Nb (space group Im-3m), carbon–vacancy defect pair (C_i–v_Nb); r2SCAN (remark: not checked against measurements); relative formation energy of C (most stable site = 0) 2.92 eV
HfSi2 (space group Cmcm), carbon–vacancy defect pair (C_i–v_Hf); RPBE (remark: not checked against measurements); formation energy above that of the most favorable C site, at the Hf-rich extreme where the formation energy of a native defect falls to zero 1.63 eV; formation energy above that of the most favorable C site, at the Si-rich extreme where the formation energy of a native defect falls to zero 0.00 eV; defect formation energy relative to the lowest-energy C site, with chemical potentials halfway between their extremes 0.34 eV
Al6Re (space group Cmcm), rearranged defect that began as C on Al's site, initially on the 8e Al site; RPBE (remark: not checked against measurements; a host atom left its site as it relaxed); formation energy above that of the most favorable C site, at the Al-rich extreme where the formation energy of a native defect falls to zero 2.24 eV; formation energy above that of the most favorable C site, at the Re-rich extreme where the formation energy of a native defect falls to zero 0.89 eV; defect formation energy relative to the lowest-energy C site, with chemical potentials halfway between their extremes 1.10 eV
Al3Ni (space group Pnma), carbon–vacancy defect pair (C_i–v_Ni); RPBE (remark: not checked against measurements; a host atom left its site as it relaxed); formation energy above that of the most favorable C site, at the Al-rich extreme where the formation energy of a native defect falls to zero 0.00 eV; formation energy above that of the most favorable C site, at the Ni-rich extreme where the formation energy of a native defect falls to zero 1.27 eV; defect formation energy relative to the lowest-energy C site, with chemical potentials halfway between their extremes 0.42 eV
YSi (space group Cmcm), interstitial C next to a vacancy of Y, in a hole beside the vacant site; r2SCAN (remark: not checked against measurements; probably only metastable against splitting into two defects); formation energy above that of the most favorable C site, at the Y-rich extreme where the formation energy of a native defect falls to zero 5.46 eV; formation energy above that of the most favorable C site, at the Si-rich extreme where the formation energy of a native defect falls to zero 1.10 eV; defect formation energy relative to the lowest-energy C site, with chemical potentials halfway between their extremes 2.85 eV